{"formula": "RuGaCa2O6", "sg": "P2_1/c", "case": "300 K", "xc": "DFT (r2SCAN)", "cutoff frequency for 50% of the phonon heat transport [cm-1]": 89, "cutoff frequency for 90% of the phonon heat transport [cm-1]": 207}
{"formula": "CaAg2GeS4", "sg": "I222", "xc": "DFT (r2SCAN)", "largest linear electro-optic coefficient [pm/V]": 2.97, "maximum electro-optic figure of merit n³r [pm/V]": 45.2, "max. EO figure of merit n³r/εr (εr parallel to the field) [pm/V]": 2.97}
{"formula": "gamma-silver sulfide iodide", "xc": "DFT (r2SCAN)", "E above hull [meV atom⁻¹]": 31, "atomization energy per atom [eV per atom]": 2.73, "mass density [g/cm3]": 6.78, "DFT+SOC formation energy [eV per atom]": -0.162, "measured": "Ag3SI (β, Pm-3m): density 6.86 g/cm³ (single crystal, measured density)"}
{"formula": "Y2Ag2Te3S", "sg": "Cm", "xc": "r2SCAN+rVV10 and r2SCAN", "remark": "signs depend on the cell's orientation", "piezoelectric strain tensor component d31 [pC/N]": 3.9, "piezoelectric strain tensor component d32 [pC/N]": -5.3, "piezoelectric strain tensor component d33 [pC/N]": -0.3, "piezoelectric strain tensor component d35 [pC/N]": -2.7}
{"formula": "Zn3TeSe2", "sg": "Cc", "xc": "r2SCAN and r2SCAN+rVV10", "remark": "signs depend on the cell's orientation", "ionic contribution to the Pockels coefficient r33 [pm/V]": 0.22, "ionic contribution to the Pockels coefficient r21 [pm/V]": 0.12, "ionic contribution to the Pockels coefficient r62 [pm/V]": 0.12, "ionic contribution to the Pockels coefficient r11 [pm/V]": -0.15, "ionic contribution to the Pockels coefficient r42 [pm/V]": -0.10, "ionic contribution to the Pockels coefficient r23 [pm/V]": -0.06}
{"formula": "ThMnSe3", "sg": "Cmcm", "xc": "r2SCAN and PBEsol+U", "highest infrared-active longitudinal optical mode frequency [cm-1]": 256}
{"formula": "ilmenite sodium bismuthate", "sg": "R-3", "case": "holes", "xc": "r2SCAN with spin–orbit coupling", "remark": "The undoped crystal's own electrons and holes change the coefficient by 10 μV/K or more up to 10¹⁸ per cm³ at 900 K, and the second set's often at heavier doping and lower temperature too. Those values hang on the gap, and on giving electrons and holes the same relaxation time. r2SCAN usually makes a gap too narrow. HSE06 gives these bands a gap of 2.66 eV; The holes are so heavy that they may hop rather than move in bands, which the calculation assumes", "Seebeck coefficient (1e+18 cm⁻³ doping, 900 K) [μV/K]": 937, "Seebeck coefficient (1e+19 cm⁻³ doping, 900 K) [μV/K]": 751, "Seebeck coefficient (1e+20 cm⁻³ doping, 900 K) [μV/K]": 552, "Seebeck coefficient (1e+21 cm⁻³ doping, 900 K) [μV/K]": 355}
{"formula": "YMnTeO6", "sg": "C2/c", "case": "at 600 K", "xc": "r2SCAN+U", "50% quantile of the κL-weighted phonon frequency distribution for a 100 nm grain size [cm-1]": 85, "90% quantile of the κL-weighted phonon frequency distribution for a 100 nm grain size [cm-1]": 248}
{"formula": "ScInSe2", "sg": "R-3m", "xc": "r2SCAN+rVV10", "E_form [eV per atom]": -1.36}
{"formula": "sodium manganese silicate", "sg": "Pc", "case": "600 K", "xc": "r2SCAN+U", "phonon thermal conductivity [W/m·K]": 2.4, "lattice contribution to thermal conductivity in the isotopically pure limit [W/m·K]": 2.4, "lattice thermal conductivity κL for 100 nm grains [W/m·K]": 2.0, "thermal diffusivity α (lattice only) [mm²/s]": 0.85, "isochoric volumetric heat capacity [MJ/(m³ K)]": 2.89, "heat-capacity-weighted anharmonic phonon linewidth as a percentage of frequency": 6.2}
{"formula": "BiSr3P", "sg": "Pnma", "xc": "r2SCAN+rVV10", "remark": "without LO-TO splitting", "highest Γ-point phonon frequency [cm-1]": 271}
{"formula": "RbSb4F13", "sg": "I4/m", "xc": "r2SCAN and r2SCAN+rVV10", "remark": "has imaginary modes", "high-frequency dielectric constant ε∞": 2.65, "index of refraction": 1.63, "refractive index anisotropy (Δn)": 0.038, "optical reflectivity at photon energies below Eg": 0.057, "electronic contribution to the polarizability [Å³ per formula unit]": 24.1, "highest infrared-active longitudinal optical mode frequency [cm-1]": 607}
{"formula": "ZrSe", "sg": "Pnma", "xc": "DFT (r2SCAN)", "one-dimensional rms displacement of Zr atoms at 0 K [Å]": 0.035, "one-dimensional rms displacement of Se atoms at 0 K [Å]": 0.038}
{"formula": "cesium lead carbonate fluoride", "sg": "P-6m2", "xc": "DFT (r2SCAN)", "remark": "has imaginary modes", "high-frequency dielectric constant ε∞": 3.16, "index of refraction": 1.78, "refractive index anisotropy (Δn)": 0.139, "optical reflectivity at photon energies below Eg": 0.078, "electronic contribution to the polarizability [Å³ per formula unit]": 12.6, "highest infrared-active longitudinal optical mode frequency [cm-1]": 1479}
{"formula": "Sr6P3N", "sg": "R-3", "case": "at 300 K", "xc": "r2SCAN+rVV10", "cutoff frequency for 50% of the phonon heat transport [cm-1]": 34, "cutoff frequency for 90% of the phonon heat transport [cm-1]": 83}
{"formula": "InAsSe", "sg": "Pnma", "case": "holes", "xc": "HSE06 with spin–orbit coupling", "Seebeck coefficient (1e+18 cm⁻³ doping, 600 K) [μV/K]": 633, "Seebeck coefficient (1e+19 cm⁻³ doping, 600 K) [μV/K]": 435, "Seebeck coefficient (1e+20 cm⁻³ doping, 600 K) [μV/K]": 247, "Seebeck coefficient (1e+21 cm⁻³ doping, 600 K) [μV/K]": 84}
{"formula": "SiTeS", "sg": "P2_1/c", "case": "electrons as charge carriers", "xc": "HSE06 with spin–orbit coupling", "maximum S²σ/τ at 300 K [×10¹⁰ W/(m K² s)]": 16, "maximum S²σ/τ at 600 K [×10¹⁰ W/(m K² s)]": 34, "maximum S²σ/τ at 900 K [×10¹⁰ W/(m K² s)]": 51}
{"formula": "CuIn3P2S2", "sg": "P-4m2", "case": "at 300 K", "xc": "DFT (r2SCAN)", "median phonon mean free path for heat conduction [nm]": 150, "median speed of heat-carrying phonons [km s⁻¹]": 2.4, "median lifetime of heat-carrying phonons [ps]": 70}
{"formula": "SnP2O7", "sg": "P21/c", "case": "at 600 K", "xc": "DFT (r2SCAN)", "third- to second-order force ratio F3/F2 in percent at classical thermal displacements": 18, "percentage contribution of four-phonon processes to the scattering of heat-carrying phonons": 42, "coherences' conductivity κC as a percentage of total lattice thermal conductivity": 47}
{"formula": "MgZnGe2O6", "sg": "C2/c", "case": "at 300 K", "xc": "DFT (r2SCAN)", "median phonon mean free path for heat conduction [nm]": 43, "median speed of heat-carrying phonons [km s⁻¹]": 3.4, "median lifetime of heat-carrying phonons [ps]": 9.9}
{"formula": "thallium hexafluoroarsenate", "sg": "R-3", "xc": "DFT (r2SCAN)", "E above hull [meV atom⁻¹]": 0.0, "atomization energy per atom [eV per atom]": 3.61, "mass density [g/cm3]": 5.39, "DFT+SOC formation energy [eV per atom]": -2.309}
{"formula": "SnBa2OF6", "sg": "Cc", "case": "holes", "xc": "HSE06 with spin–orbit coupling", "remark": "The holes are so heavy that they may hop rather than move in bands, which the calculation assumes", "Seebeck coefficient (1e+18 cm⁻³ doping, 900 K) [μV/K]": 783, "Seebeck coefficient (1e+19 cm⁻³ doping, 900 K) [μV/K]": 584, "Seebeck coefficient (1e+20 cm⁻³ doping, 900 K) [μV/K]": 386, "Seebeck coefficient (1e+21 cm⁻³ doping, 900 K) [μV/K]": 183}
{"formula": "RuInBa2O6", "sg": "P-3m1", "xc": "DFT (r2SCAN)", "remark": "has imaginary modes; without LO-TO splitting", "highest Γ-point phonon frequency [cm-1]": 796}
{"formula": "Zn3GaRhO6", "sg": "R3m", "case": "electrons", "xc": "r2SCAN with spin–orbit coupling", "remark": "The undoped crystal's own electrons and holes change the coefficient by 10 μV/K or more up to 10¹⁸ per cm³ at 900 K, and the second set's often at heavier doping and lower temperature too. Those values hang on the gap, and on giving electrons and holes the same relaxation time. r2SCAN usually makes a gap too narrow. HSE06 gives these bands a gap of 2.30 eV", "Seebeck coefficient (1e+18 cm⁻³ doping, 300 K) [μV/K]": -355, "Seebeck coefficient (1e+19 cm⁻³ doping, 300 K) [μV/K]": -170, "Seebeck coefficient (1e+20 cm⁻³ doping, 300 K) [μV/K]": -49}